Computed values

transition-state theory on ωB97M-V//r2SCAN+rVV10 predicts that phenol adsorbed on OH-terminated amorphous SiO2 (4.1 OH nm⁻²) (1.45 nm² periodic slab model) (remark: not checked against measurements; one patch of a glass that a learned potential made; the reference surface relaxed to a lower form; the slab has a lower form) has an Arrhenius activation energy Ea,des for desorption of the intact molecule, T = 250 °C of 1.06 eV, a lg(k_des/s⁻¹), molecular desorption, T = 150 °C of 5.5, a lg(k_des/s⁻¹), molecular desorption, T = 250 °C of 8.0, a lg(k_des/s⁻¹), molecular desorption, T = 350 °C of 9.6 and a lg(k_des/s⁻¹), molecular desorption, T = 450 °C of 10.7. r2SCAN on r2SCAN+rVV10 geometries gives a surface Ru atom (bonded to 9 Ru, and to Cl of the adsorbate; 1.2 Å below the adsorbate-free surface's top heavy atom; one of 3 alike) beside intact adsorbed Si2Cl6 on (2×2)-O_hcp/Ru(0001) at θ_O = 0.25 (adsorbed at a surface density of 0.99 × 10¹⁴ per cm²) (remark: at best metastable, as a reacted form is lower) a Bader charge on Ru in the ground state of 0.12 e, an atoms-in-molecules (AIM) charge on Ru with the core vacancy present and its charge counted of -0.18 e and a CLS_max − CLS_min for Ru 3d5/2 over like atoms (initial state) of 0.11 eV. r2SCAN with a full core hole gives an O atom (neighbours Ga at 1.86 Å (which has 4 O), In at 2.10 Å (5 O), In at 2.15 Å (5 O)) in a-InGaZnO4 (cooling rate 270 K/ps) (no defects, quench #1, broadening = 1 eV, energy calibrated to expt. ZnO peak) (remark: such values missed their lab check; a learned potential made the glass) an O K-edge XANES onset energy at σ = 0.25 Mb of 531.71 eV, an O K-edge XAS centroid (528–548 eV) of 538.27 eV, an energy position of peak 1 of 4 in the O K-edge X-ray absorption near-edge structure of 533.2 eV, an O K-edge NEXAFS peak energy (2nd peak out of 4) of 536.8 eV, an O K-edge absorption peak energy (3rd of 4 peaks) of 541.1 eV and an O K-edge XAS peak position (4th of 4 peaks) of 546.7 eV. r2SCAN on r2SCAN+rVV10 geometries gives an N atom (in C6H18HfN3; bonded to 2 C and Hf, and to Hf of the surface; one of 2 alike) of the adsorbed product of the step Hf(NMe2)4 → Hf(NMe2)3* + NMe2* on bare monoclinic-phase HfO2 (-111) substrate (adsorbed at a surface density of 0.76 × 10¹⁴ per cm²) (remark: the product may have lower forms) a Bader charge on N in the ground state of -1.33 e, an atoms-in-molecules (AIM) charge on N with the core vacancy present and its charge counted of -1.23 e, an adsorbate Bader electron gain in the core-hole state (overstates charge transfer) of 0.23 and a CLS_max − CLS_min for N 1s over like atoms (initial state) of 0.34 eV.